{"formula": "Li2CaGeO4", "sg": "I-42m", "case": "-1.5% biaxial strain in the (001) plane", "xc": "r2SCAN+rVV10", "theoretical band gap [eV]": 5.0}